{"formula": "cubic ordered MgHf0.25Zr0.75RhGa", "sg": "#215", "xc": "WC", "D(E) averaged from about 0.4 eV below to about 0.4 eV above EF [states/eV per atom]": 0.446}